| Compound | Symmetry | Method | Result |
|---|---|---|---|
| Ca3Sc2Ti3O12 | R3, No. 146 | DFT-HSE06 | calculated band gap 4.5 eV |
| CsRbSeO4 | P-3m1 | DFT-r2SCAN | volume 22 Å³/atom |